MACE-MPA-0+D3(BJ) (machine-learned potential) predicts that Sr8S2TeSe5 [Immm] has a bulk modulus of 46 GPa. r2SCAN gives Ga4IrCo3 [Pmmm, No. 47] a bulk modulus of 193 GPa. EAM (force field) gives Cu10AuAg5 [Immm, No. 71] a bulk modulus of 114 GPa. SevenNet-0 (machine-learned potential) predicts that In4SrBaO8 [Pm, No. 6] has a bulk modulus of 100 GPa. PET-OMat-S (machine-learned potential) predicts that RhFe2Ti [F-43m, No. 216] has a bulk modulus of 174 GPa. r2SCAN predicts that AlSr3O [Pm-3m, No. 221] has a bulk modulus of 43 GPa. PET-MAD-S 1.6 (machine-learned potential) predicts that LuFrS2 [P6_3/mmc, No. 194] has a bulk modulus of 44 GPa. PBEsol predicts that Ta3NbCo2Si4 [C2] (remark: doubtful: it relaxed to a cell whose proportions differ from the given one's by over 8%) has a bulk modulus of 234 GPa. r2SCAN gives Al8Rh3Ni [Pm-3m, No. 221] a bulk modulus of 132 GPa. PET-MAD-S 1.6 (machine-learned potential) predicts that Sn3Mg6Sr2 [P-62m, No. 189] has a bulk modulus of 34 GPa. r2SCAN predicts that CdPb5S6 [C2/m] has a bulk modulus of 56 GPa. PET-OMat-S (machine-learned potential) gives GaZn3YLa3 [R3m, No. 160] a bulk modulus of 48 GPa.